Computed values

HfTi3CN2 (space group P1) by HISS -> N(E) within ~0.4 eV of EF 0.253 states/eV per atom
rubidium oxide (RbO3) (space group P21/c), (010) face, 14.1 Å film by GGA-PBEsol -> N(E) within ~0.2 eV of EF 0.682 states/eV per atom